First-principles data

PBE+D3(BJ) predicts that a nanosheet of Sb2SeTe2 (bilayer, parallel stacking, Se above subsurface Te) (remark: doubtful) has a conduction band minimum below the vacuum level of 4.08 eV.
HSE06 gives a nanosheet of TiSe2 (bilayer, parallel stacking, Se over Se) a conduction band minimum below the vacuum level of 5.36 eV.
PBE+D3(BJ) predicts that a nanosheet of Sb2Te3 (bilayer, one layer rotated by 180°, Te directly above Te) has a conduction band minimum below the vacuum level of 4.16 eV.
HSE03 gives a sheet of WSeTe (remark: doubtful) a conduction band minimum below the vacuum level of 3.20 eV.
r2SCAN gives a nanosheet of PtSe2 a conduction band minimum below the vacuum level of 4.40 eV.
LDA gives a nanosheet of InS (bilayer, 180° twist, S on top of In) a conduction band minimum below the vacuum level of 5.09 eV.
HSE03 predicts that a nanosheet of MoS2 (bilayer, 180° twist, S on top of Mo) has a conduction band minimum below the vacuum level of 4.11 eV.
HSEsol gives a nanosheet of CoBr2 (bilayer, parallel stacking, Br over Co) (remark: doubtful: the run may have ended in a false, metastable or unconverged electronic or spin state) a conduction band minimum below the vacuum level of 4.08 eV.
PBE+D3(BJ) predicts that a nanosheet of Cd2AsI (2L, θ = 180°, I-over-hollow registry) (remark: doubtful) has a conduction band minimum below the vacuum level of 4.06 eV.
SCAN predicts that a nanosheet of WS2 (bilayer, one layer rotated by 180°, S directly above S) has a conduction band minimum below the vacuum level of 3.95 eV.
HSE06 predicts that a nanosheet of WSSe (remark: doubtful) has a conduction band minimum below the vacuum level of 3.77 eV.
PBE+SOC predicts that a nanosheet of GeSe (bilayer, parallel stacking, Ge over Se) (remark: doubtful) has a conduction band minimum below the vacuum level of 4.06 eV.